DFT results

crystal; symmetry; case; method; remark; result; measured
LiTiPtIn; F-43m; -; DFT (LDA); -; formation energy -0.72 eV/atom; -
NaBC; P-6m2; -; PBEsol+D3(BJ); -; formation energy -0.09 eV/atom; -
YIrP2; I-4m2; on the lattice of YNiP2; optB88-vdW; without LO-TO splitting; maximum zone-center phonon frequency (no LO-TO splitting) 459 cm^-1; -
MgAl3; Fmmm; -; DFT (r2SCAN); -; "N(E) within ~0.4 eV of E_F 0.362 states/eV per atom; maximum zone-centre phonon frequency ω_max of the modelled cell 336.0 cm^-1"; -
TaGe2; P6_222; -; DFT (r2SCAN); -; "length of lattice vector a 4.967 Å; unit-cell edge length c 6.751 Å; ρ_calc 11.27 g/cm³; average nearest-neighbor distance 2.662 Å; distance from germanium to the closest atom in its first coordination shell 2.655 Å; largest Ge–ligand distance in the first coordination shell 2.893 Å"; a = 4.943 Å (CrSi2 type), density 11.392 g/cm³ (CrSi2 type, X-ray density)
SnCdS2; P3m1; -; DFT (r2SCAN); -; lowest ω_opt(Γ) (< 0 if imaginary) 42.30 cm^-1; -
2H-YCuO2; P6_3/mmc; (10-10) plane strained biaxially by +0.8%; PBE0; -; calculated electronic band gap 4.74 eV; unstrained YCuO2 (phase not stated): optical gap 3.5 eV
Pb3SnS4; R-3m; at 2 gigapascals; DFT (LDA); without LO-TO splitting; maximum zone-center phonon frequency (no LO-TO splitting) 245 cm^-1; -
ordered MgSn0.5Si0.5N2; I-42m; at 2 gigapascals; DFT (r2SCAN); -; static dielectric constant κ 8.8; -
Pb7Sn3; C2/m; -; DFT (r2SCAN); -; cell volume per atom 30.1 Å3/atom; -
Y2CuIn; Fm-3m; -; hybrid DFT (HSE06); -; formation energy -0.44 eV/atom; -
Ba3PtO4; I4/mmm; -; GW (G₀W₀@r²SCAN); -; calculated smallest valence-to-conduction band gap at the same k-point 2.884 eV; -